[PBEsol on rescaled r2SCAN geometries] HfB2 (space group P6/mmm, No. 191), F bound to the B vacancy (remark: not checked against measurements): common logarithm of the vacancy content per matrix atom that puts half of the F in F–vacancy complexes at 100 °C = -44.4, common logarithm of the vacancy content per matrix atom that puts half of the F in F–vacancy complexes at 400 °C = -24.8, common logarithm of the vacancy content per matrix atom that puts half of the F in F–vacancy complexes at 800 °C = -15.7